First-principles data

Fe$_2$CoAs$_2$P$_4$ (space group Pbca) | r2SCAN | total magnetic moment per atom 0.00 Bohr magnetons per atom